With HSE06, we obtain for a nearest-neighbor Al_Hf–La_Hf pair in monoclinic HfO2 (No. 14) (charge -1, spin 1/2, about C1 symmetry, nucleus: Hf with 7 O at 2.02 to 2.32 Å, 2.13 Å from the atom with the most spin) (remark: this charge is never the stable one; the isotropic part lacks core polarization) a ¹⁷⁷Hf principal hyperfine coupling constant (smallest in magnitude) of -22.1 MHz, a principal component of A(¹⁷⁷Hf) with the second-largest magnitude of -23.5 MHz and a ¹⁷⁷Hf principal hyperfine coupling constant (largest in magnitude) of -25.0 MHz.